Calculated properties

According to DD-r2SCANH, AlMgN3Si in No. 9 has a smallest vertical gap relative to the band gap Eg, both from DD-r2SCANH of 0.30 eV.
According to DD-r2SCANH, monticellite (CaMgO4Si) in No. 62 has a smallest vertical gap relative to the band gap Eg, both from DD-r2SCANH of 0.00 eV.
According to DD-r2SCANH, B2F2Li2O3 in No. 37 has a smallest vertical gap relative to the band gap Eg, both from DD-r2SCANH of 0.30 eV.
At the DD-r2SCANH with spin-orbit coupling level, Ag2Cs2Te4Zr in No. 21 shows a smallest vertical gap relative to the band gap Eg, both from DD-r2SCANH of 0.35 eV.
At the DD-r2SCANH level, Na3O4P in No. 31 shows a smallest vertical gap relative to the band gap Eg, both from DD-r2SCANH of 0.02 eV.
According to DD-r2SCANH with spin-orbit coupling, Al2LaLuO6 in No. 146 has a smallest vertical gap relative to the band gap Eg, both from DD-r2SCANH of 0.02 eV.
According to DD-r2SCANH, BeCaO2 in No. 122 has a smallest vertical gap relative to the band gap Eg, both from DD-r2SCANH of 0.00 eV.
At the DD-r2SCANH level, BO4P in No. 7 shows a smallest vertical gap relative to the band gap Eg, both from DD-r2SCANH of 0.21 eV.
At the DD-r2SCANH level, MgNa2S5Sc2 in No. 160 shows a smallest vertical gap relative to the band gap Eg, both from DD-r2SCANH of 0.73 eV.
According to DD-r2SCANH with spin-orbit coupling, GaLuO6W in No. 149 has a smallest vertical gap relative to the band gap Eg, both from DD-r2SCANH of 0.08 eV.
According to DD-r2SCANH with spin-orbit coupling, BrCa2Cl3 in No. 224 has a smallest vertical gap relative to the band gap Eg, both from DD-r2SCANH of 0.00 eV.
At the DD-r2SCANH level, Si2O3(OH)2 in Cmc21 shows a smallest vertical gap relative to the band gap Eg, both from DD-r2SCANH of 0.05 eV.
At the DD-r2SCANH with spin-orbit coupling level, Cs3S4Ta in No. 217 shows a smallest vertical gap relative to the band gap Eg, both from DD-r2SCANH of 0.00 eV.
According to DD-r2SCANH with spin-orbit coupling, BaHg2F6 in I4/mmm has a smallest vertical gap relative to the band gap Eg, both from DD-r2SCANH of 0.00 eV.
At the DD-r2SCANH with spin-orbit coupling level, CCdFO3Rb in No. 188 shows a smallest vertical gap relative to the band gap Eg, both from DD-r2SCANH of 0.00 eV.
According to DD-r2SCANH, CaO2 in No. 33 has a smallest vertical gap relative to the band gap Eg, both from DD-r2SCANH of 0.04 eV.